First-principles data

We ran optB88-vdW//rev-vdW-DF2 on the reaction Rh(C2H4)2(Cp)* → Rh(C2H4)2* + (Cp)* on Rh(211) precovered with 7.3 CO per nm² (slab area 1.78 × 10⁻¹⁴ cm² per cell) (remark: the same calculation in rev-vdW-DF2 missed its lab check on clean surfaces' barriers; an adsorbate's ring lies on the surface, and has nearly left its metal; an adsorbed state may be short-lived; only an estimate, as no saddle converged; the top lies below the separated reactants or products) and found that its forward barrier Ea,fwd, referenced to the adsorbed reactant is -0.02 eV.
We ran PBEsol at r2SCAN's lattice on a titanium atom occupying an indium lattice site next to a nitrogen atom occupying an oxygen lattice site in cubic indium oxide (charge +2, C1 symmetry, local vibrational mode: the highest of 2, mainly a stretch of O-N) (remark: its lab check passed, but had no case like this) and found that its harmonic frequency ω is 819 cm^-1.
When a Ge vacancy near the interface of a pseudomorphic Ge layer grown on Si(001) (8.0 Å deep on the Ge side of interface 1, 4 Ge bonds at the site) is calculated with HSE06 hybrid DFT (remark: one site in one model), the total spin magnetization in charge state 0 is 0.00 μB and the shortest Ge-Ge distance across the vacancy in charge state 0 is 2.80 angstrom.
We ran HSE06 hybrid DFT on a phosphorus atom occupying a carbon lattice site next to a magnesium atom occupying a silicon lattice site in 4H-silicon carbide (ground-state structure at each charge state q) (remark: the spin is unsure; not checked against measurements) and found that its V_rel (q = +1, EF = VBM) is 17.0 Å3, its V_rel (q = +1, EF = CBM) is 17.4 Å3, its biaxial strain coefficient of the formation energy ((001) plane, tensile strain positive) in charge state +1, Fermi energy at the valence-band maximum is -569 meV/%, its strain sensitivity of the defect formation energy under [100] uniaxial tensile stress, signed minimum over orientations (q = +1, Fermi level at VBM) is -231 meV/% and its maximum strain derivative of the defect formation energy over orientations, uniaxial tension along [100], charge state +1, Fermi level at the VBM is -214 meV/%.
When the reaction Ge-Se + H2 → Ge-H + H-Se of one molecule with one Ge-Se bond in amorphous phase of GeSe₂ (one typical scissile bond of 2.38 Å in the bare host, first coordination shell of the Ge to be attacked: 4 Se, of the leaving Se: 2 Ge subtending 80°) is calculated with r2SCAN+rVV10 (remark: a learned potential made the glass), the net charge on the attacked Ge by Bader partitioning is 1.00 e and the Bader charge of the leaving selenium is -0.50 e.
When an O atom (bonded to 3 In; 2.91 Å from the defect) at interstitial H (charge +1; as a hydroxyl; nearest metals Ga at 2.5 Å, In at 2.7 Å, In at 2.9 Å, Zn at 3.1 Å and Ga at 3.1 Å) in amorphous In-Ga-Zn oxide (In:Ga:Zn = 2:3:1) is calculated with r2SCAN meta-GGA (remark: such values missed their lab check; a learned potential made the glass), the ¹⁷O QCC (C_Q) is 4.75 MHz and the ηQ is 0.36.
When an intermediate of the gas-phase ligand exchange Ta((CH3)3CN)(N(CH3)2)3 + Al(CH3)2Cl → Ta((CH3)3CN)(N(CH3)2)2Cl + Al(N(CH3)2)(CH3)2 (spin multiplicity 1, containing both the breaking and the forming bonds) is calculated with ωB97X-D3(BJ), the Al-N internuclear distance for the bond formed in going from reactants to products is 1.94 angstrom and the MBO(Al–N) for the bond formed during the reaction is 0.62.
We ran r2SCAN meta-GGA on vacancy-mediated manganese diffusion in osmium (P6₃/mmc, #194) (Os-site substitutional–vacancy pair, vacancy also on the Os site) (remark: this method missed its lab check on differences between solutes) and found that its Q with thermal equilibrium vacancies is 6.15 eV and its Ea for diffusion at constant cv is 2.88 eV.
When the band of the rock of CH3 bonded to N (mixed with the antisymmetric deformation of CH3 bonded to N; the 2nd highest in wavenumber of 4 such; one mode per cell) at the reacting site after the step O-H* + SiMe2(NMe2)2 → O-SiMe(NMe2)2* + CH4 on α-cristobalite SiO2(101) with 4.9 single silanols per nm² (1.6 nm² cell) is calculated with rev-vdW-DF2 (remark: such values missed their lab check in r2SCAN+rVV10; the product may have lower forms), the harmonic frequency ω is 1252 cm^-1.
We ran HSE06 ΔSCF on r2SCAN geometries on Be on Ga's site next to Te on As's site in CuAu-I ordered InGaAs2 (P-4m2) (In and Ga in alternate (001) planes (the real alloy is mostly random), charge 0, atom: Be with 3 As at 2.27 to 2.29 Å and 1 Te at 2.56 Å, part of the defect) (remark: such values missed their lab check, which had only other elements; one k-point can split like atoms by about 0.3 eV) and found that its Be 1s core-level shift with respect to Be_Ga in the -1 charge state is 0.44 eV.
We ran r2SCAN+rVV10 on the reaction Al-N + NH3 → Al-NH2 + H-N of one molecule with one Al-N bond in amorphous phase of Al₃O₃N (at one 1.92 Å bond picked as typical, with the attacked Al bonded to 2 O and 2 N, and the leaving N to 4 Al at angles of 100°, 101° and 113° to the bond, with the molecule beside it, before it reacts) (remark: a learned potential made the glass; other bonds change too) and found that its interatomic distance from the attacked Al center to the leaving-group N is 1.93 angstrom, its d(Al–N) between the attacked atom and the N from the molecule is 3.01 angstrom, its N(molecule)–H(transferred) distance is 1.02 angstrom and its d(N_leaving–H_transferred) is 2.84 angstrom.
When near-interfacial V_Al defect with one H atom added, a-Al₂O₃ on a-InGaZnO₄ (at a depth of 1.8 Å in amorphous Al₂O₃ from interface 1) is calculated with TASK (remark: one site in one model; the glass itself may hold the carrier; the passivant doesn't stay bonded at the defect; its depth differs with its charge; the same calculation in HSE06 missed its lab check), the ε(0/-2) − E_VBM, a-InGaZnO₄ is 0.22 eV.
When an O atom (bonded to Mo, and to Al of the surface; one of 2 alike) of intact adsorbed MoO2Cl2 on AlN(0001) with 0.75 F per top-layer Al atom (adsorbed at a surface density of 1.00 × 10¹⁴ per cm²) is calculated with r2SCAN on r2SCAN+rVV10 geometries (remark: the slab has an unscreened polarization field; a bond of the surface opens), the net Bader charge of the oxygen atom in the ground state is -1.00 e, the Q_Bader of O (final state, incl. core-hole charge) is -0.67 e and the adsorbate's uptake of Bader electrons in response to core ionisation (overstates the charge transfer) is 0.20.
When interstitial H (charge 0; as H on metal; nearest metals Zn at 1.7 Å, Zn at 1.9 Å, Ga at 3.1 Å, Zn at 3.4 Å and Ga at 3.6 Å) in amorphous gallium-zinc oxide (1:1 Ga:Zn) is calculated with HSE06 hybrid DFT (remark: not checked against measurements; a learned potential made the glass; the structure isn't a minimum in HSE06), the energy relative to the mean of the two neighbouring charge states, positive if this form is never stable, counting only the hydride at -1 is 2.46 eV.
We ran ωB97M-V/SMD//B3LYP-D4 on Si–O bond cleavage in SiF₃-OSn(OH)₃ (tin silicate cluster model) by HF with H₃O⁺ in aqueous solution (microsolvated by 3 additional H2O, c(preassociated etchant) = 1 mol/L, associative path) (remark: this method missed its lab check; includes the metal's uptake of water; the metal may hold too few waters; forms with a further bridge, which can be much lower, were left out) and found that its ΔG of the reactant complex vs. separated reactants (25 °C) is -64.6 kJ mol⁻¹, its G(TS1) − G(separated reactants) for Si–F bond formation with H transfer at 25 °C is -42.6 kJ mol⁻¹, its ΔG(INT1, adduct) at 25 °C relative to separated reactants is -68.3 kJ mol⁻¹, its relative Gibbs energy of TS2 (hydrogen transfer, 25 °C, separated reactants as zero) is -48.2 kJ mol⁻¹, its ΔG of the second intermediate vs. separated reactants (adduct, 25 °C) is -60.1 kJ mol⁻¹ and its ΔG(TS3, Si–O formation) vs. separated reactants at 25 °C is -49.2 kJ mol⁻¹.
When a rhodium atom occupying a hafnium lattice site in ordered Hf₀.₅Zr₀.₅O₂ (Pc, #7) (total spin moment of 1 μB in the 0 charge state and 0 μB in the -1 charge state) is calculated with r2SCAN meta-GGA (remark: the host also self-traps holes; from an extrapolated curve; such barriers missed their lab check, and real ones can be far lower), the classical hole trapping barrier from configuration-coordinate potential energy curves, defect charge -1 before capture is 0.13 eV.
When monolayer SiGeSeTe adopting the SnS structure, with Si and Se located above Ge and Te (with the off-centring along the diagonal, lattice relaxed independently) is calculated with r2SCAN meta-GGA (remark: not checked against measurements; the gap closes away from the polar form, so it's sensitive to the k-mesh), the total energy with respect to the polar structure is 104.35 meV per 4-atom cell.
When the oxygen vacancy next to a silicon-on-hafnium antisite defect in zircon-type hafnium silicate (charge +1, spin 1/2, about Cs symmetry, nucleus: O with 1 Si at 1.63 Å and 2 Hf at 2.09 to 2.31 Å, 3.27 Å from the atom with the most spin, mean of 2 alike) is calculated with DD-PBE0 on HSE06 geometries (remark: this charge is never the stable one), the ¹⁷O hyperfine coupling (Axx + Ayy + Azz)/3 is -3.84 MHz, the axial component of the ¹⁷O hyperfine tensor, (A∥ − A_iso)/2 is -1.57 MHz and the N↑ − N↓ in the atom's Voronoi cell is 0.018 electrons.
When a scandium atom occupying a gallium lattice site next to a fluorine atom occupying a nitrogen lattice site in wurtzite gallium nitride (P6₃mc, #186) (total spin moment of 0 μB in the +2 charge state and 1 μB in the +1 charge state) is calculated with r2SCAN meta-GGA (remark: one charge is never the lowest (negative U); from an extrapolated curve; such values missed their lab check), the relaxation energy in charge state +1, from the equilibrium geometry of charge state +2 is 1.17 eV.
When platinum in an interstitial position in ordered PbZr₀.₅Ti₀.₅O₃ (R3m, #160) is calculated with r2SCAN with HSE06 band edges (remark: a lower state may be missing; spin-orbit coupling matters here, and is left out; less sure for a partly filled d or f shell; a charge may not be stable; an unsure finite-size correction; the host's gap is unsure), the (5+/4+) CTL above the VBM is 0.18 eV and the (5+/4+) CTL below the CBM is 3.70 eV.
When Hg on Ge's site in diamond-cubic Ge (Fd-3m) (at the measured lattice, charge -1, spin 1/2, about Cs symmetry, nucleus: Ge with 3 Ge at 2.42 to 2.44 Å and 1 Hg at 2.59 Å, with the most spin) is calculated with r2SCAN on HSE06 geometries (remark: probably depends on the cell's size; sensitive to the k-mesh), the N↑ − N↓ in the atom's Voronoi cell is 0.186 electrons.
When a beryllium atom occupying a nitrogen lattice site in niobium nitride (P6̄m2, #187) (element-rich limits at μi = μi(pure element) or where a vacancy formation energy reaches zero, other compounds neglected) is calculated with r2SCAN meta-GGA (remark: not checked against measurements), the solution energy of Be under Nb-rich conditions, relative to bulk Be is 3.56 eV and the solution energy of Be under N-rich conditions, relative to bulk Be is 6.22 eV.
We ran HISS + one-dimensional multiphonon theory with HSE06 coupling on Ca on Ga's site next to a vacancy of O in β-Ga2O3 (C2/m) (on the Ga site with 4 O neighbours at a mean 1.84 Å and the O site with 3 Ga neighbours at a mean 1.91 Å, net spin 1 μB at charge +2 and 0 μB at charge +1, in a metastable form at charge +1) (remark: the host also self-traps holes; the repulsion is overstated; such values missed their lab check badly, and real capture can be far faster) and found that its direct nonradiative multiphonon hole capture cross section at room temperature, initial charge state +1 is 9.5e-20 cm².
When Pt on In's site in zinc-blende InP (F-43m) (charge +1, spin 1, about Cs symmetry, nucleus: In with 4 P at 2.55 to 2.59 Å, 4.18 Å from the atom with the most spin, mean of 2 alike) is calculated with HSE06 hybrid DFT (remark: the ground state is unsure; the isotropic part lacks core polarization), the isotropic hyperfine coupling constant a_iso for ¹¹⁵In is 16.3 MHz and the axial hyperfine parameter b for indium-115 (with A∥ = a + 2b) is 6.13 MHz.